* arsenic telluride (100) on top of cubic zinc sulfide (110), coincidence cell 2: r2SCAN+rVV10 with HSE06 band edges VBM of As2Te3 relative to ZnS 1.27 eV, CBM of As2Te3 relative to ZnS -1.47 eV
* BaMg2P2 (0001) on top of gallium antimonide (111)B, coincidence cell 2: r2SCAN+rVV10 with HSE06 band edges VBM of BaMg2P2 relative to GaSb -1.30 eV, CBM of BaMg2P2 relative to GaSb -0.154 eV
* zinc metasilicate (100) on top of tungsten disulfide (0001): r2SCAN+rVV10 with HSE06 band edges VBM of ZnSiO3 relative to WS2 -1.37 eV, CBM of ZnSiO3 relative to WS2 2.67 eV
* iron(II) fluoride (110) on top of tin dioxide (110): r2SCAN+rVV10 with HSE06 band edges VBM of FeF2 relative to SnO2 1.57 eV, CBM of FeF2 relative to SnO2 2.43 eV